At the HSE06 level, a nearest-neighbor Ti_Hf–Lu_Hf pair in m-HfO2 (minimum-energy configuration at every charge state) (remark: the supercell may bias an open shell's anisotropy; not checked against measurements) shows a lowest principal value of the force dipole tensor at defect charge q = 0 (positive when it dilates the crystal) of -4.0 eV, a middle principal value of the elastic dipole tensor Pij at q = 0 (positive = expands the crystal) of -1.0 eV and a largest principal value of the elastic dipole tensor in charge state 0 (positive for lattice expansion) of 5.0 eV.